First-principles data

Al3ZnLi2Ni3Sc3 (space group No. 44) by DFT (r2SCAN) → mean bond length at the Li site for 8-fold coordination 2.654 Å